First-principles data

crystal, space group, system, method, remark, calculated bandgap energy [eV], observed
hexagonal U-Au compound UAu2, P6/mmm, -, r2SCAN, not the ground state, 0.00, -
RuTlF6, R-3m, "(11-20) surface, 15.5 Å film", r2SCAN, -, 1.50, -
ilmenite-type sodium manganese trichloride(10-11) slab, -, slab thickness = 16.2 Å, HSE06, -, 4.88, -
rhombohedral IGZO(11-20) slab, R3m, slab thickness = 6.6 Å, HSE06+D3(BJ), -, 3.13, bulk InGaZnO4 (R-3m): band gap 3.5 eV (single crystal)
orthorhombic MnFe5GeGa, Amm2, -, HSEsol, -, 0.00, -
trigonal Ni-Pt compound NiPt, P3m1, -, HSE06, -, 0.00, "Pt0.5Ni0.5 (alloy, disordered fcc, Fm-3m): band gap 0 eV (a metal, no gap)"
orthorhombic Hf2TaCo4Ge2Si2, Imm2, -, HSE06, -, 0.00, -
Ti-Zn-Bi compound TiZnBi, -, "slab cut parallel to the (001) plane, thickness ≈ 14 Å, indexed as {001} in the underlying tetragonal cell", HSE06, -, 0.00, -
ZnY2GeN4, Fmm2, -, HSE06, -, 1.88, -
Rb4BeP2, -, "(11-20) film, about 9 Å thick (on the ordered crystal's own axes), with Mg for the outermost Be", r2SCAN, -, 0.64, -
tetragonal Mn-Pd-Al compound MnPd4Al5, P4/mmm, -, HSE06, -, 0.00, -
Pd5Sn, C2/m, "(110) surface, 10.8 Å film", HSE06, -, 0.00, -
hexagonal Ca-Hg-Sn compound CaHgSn(11-20) slab, P6_3mc, slab thickness = 9.6 Å, HSE06, -, 0.27, -
rhombohedral V-W compound V4W, R-3m, -, r2SCAN, -, 0.00, -
monoclinic ordered MoS1.5Te0.5, Cm, -, HSE06+D3, -, 1.33, -
trigonal lithium barium indium chloride LiBaInCl6(11-20) slab, P312, slab thickness = 9.9 Å, HSE06, -, 4.60, -
triclinic SnSi6Ge5, P1, -, r2SCAN, -, 0.56, -
AgBS2, -, "slab cut parallel to the (001) plane, slab thickness of about 9 Å, indexed in the ordered cell, S atoms nearest the surface replaced with O", HSE06, -, 2.89, -
triclinic La6CN2(110) slab, P-1, slab thickness = 6.2 Å, HISS, -, 0.00, -
tetragonal dysprosium nickel antimonide DyNiSb2, P4/nmm, -, HSE06, -, 0.00, -
MgCdS2, Pna21, "(010) surface, 8.1 Å film", HSE12, -, 3.97, -
orthorhombic Sc-Mn-Ga compound Sc6MnGa5(001) slab, Immm, slab thickness = 6.9 Å, HSE06, -, 0.00, -
Fr2SnI4, I4/mmm, "(100) surface, 12.3 Å film", HSE12s, -, 1.78, -
tetragonal barium selenide Ba2Se3(110) slab, I4_1md, slab thickness = 8.6 Å, HISS+SOC, -, 2.81, -